| Formula | Symmetry | Functional | Remark | Formation energy [eV/atom] |
|---|---|---|---|---|
| Hf3ZrNb2N6 | P3m1 | PET-MAD-S 1.6 (machine-learned potential) | - | -1.69 |
| ScIrSi3 | I4mm | r2SCAN | doubtful: it includes the strain energy of another functional's geometry | -0.66 |